Computed values

PtSSe(S-Pt-Se)/PtS2 on sliding AbC AbC → AbC BcA, PtSSe on top and its atoms listed from the bottom, stacking listed bottom to top, anions in uppercase, layers strained to a common in-plane lattice constant by rev-vdW-DF2 (remark: not checked against measurements; sensitive to the choice of valence shells) -> AbC AbC-stacked interlayer binding energy 24.49 meV/Å^2, energy barrier for sliding out of AbC AbC stacking 72.03 meV per unit cell, areal energy barrier to sliding, leaving the AbC AbC stacking configuration 6.472 meV/Å^2, sliding activation energy out of AbC BcA stacking 6.25 meV per unit cell, theoretical interlayer shear strength, sliding out of AbC AbC stacking 1480 MPa
a 5-layer stack of WSe2 in AbA CaC AcA CbC BcB stacking, sites lettered from the bottom, anions in capitals by rev-vdW-DF2 (remark: not checked against measurements; sensitive to the choice of valence shells) -> interlayer binding energy per interface 22.79 meV/Å^2
6-layer MoS2 in AbA BcB AbA CaC AbA BcB stacking, atomic planes listed from the bottom, A/B/C for anions and a/b/c for cations by optB86b-vdW (remark: not checked against measurements; this method probably binds layers somewhat too strongly) -> interlayer binding energy per interface 25.23 meV/Å^2
4-layer stack of BN in Ab Ca Bc Cb stacking, atomic planes listed from the bottom, A/B/C for anions and a/b/c for cations by rev-vdW-DF2 (remark: not checked against measurements; this method probably binds layers somewhat too strongly) -> interlayer binding energy per interface 21.10 meV/Å^2
antiparallel bilayer PtS2 sliding from AbC AcB to AbC BaC stacking, εxx = εyy = -4%, atomic planes listed from the bottom, A/B/C for anions and a/b/c for cations by rev-vdW-DF2 (remark: not checked against measurements; this method probably binds layers somewhat too strongly) -> interlayer cohesive energy 19.79 meV/Å^2, sliding energy barrier 18.87 meV per unit cell, sliding barrier per area ΔE/A 1.880 meV/Å^2
ZrSSe(S-Zr-Se)/SnSe2 on sliding AbC AbC → AbC BcA, ZrSSe on top and its atoms listed from the bottom, stacking listed bottom to top, anions in uppercase, layers strained to a common in-plane lattice constant by optB86b-vdW (remark: not checked against measurements; sensitive to the choice of valence shells) -> AbC AbC-stacked interlayer binding energy 20.85 meV/Å^2, energy barrier for sliding out of AbC AbC stacking 23.43 meV per unit cell, areal energy barrier to sliding, leaving the AbC AbC stacking configuration 1.907 meV/Å^2, sliding activation energy out of AbC BcA stacking 4.71 meV per unit cell, theoretical interlayer shear strength, sliding out of AbC AbC stacking 353 MPa